Crystal & Case & Theory & Remark & DW energy [mJ/m²] \\
\hline
180° domain wall on (010) in polar orthorhombic (Pca21) ZrO$_{2}$ & Pbca-like wall (tetragonal mode reversed, polar layers in register), ε$_{a}$ = +3%, ε$_{b}$ = 0% & HSE06 on r2SCAN+rVV10 geometries & not checked against measurements & 54 \\